Simulation summary

compound; space group; system; method; order–disorder transition temperature from an MLIP-based cluster expansion [K]; antisite fraction at 1000 K from an MLIP-based cluster expansion [%]; ordering energy from an MLIP-based cluster expansion [meV atom⁻¹]
MgCoAl4; Pmma; pair: Al Mg; PET-OMATPES, in a cluster expansion on structures that the potential relaxed and DFT didn't; 3790; 0.3; 137
Pd5CuHg3; I4mm; pair: Cu Pd; PET-MAD, in a cluster expansion on structures that the potential relaxed and DFT didn't; 2320; 3.6; 67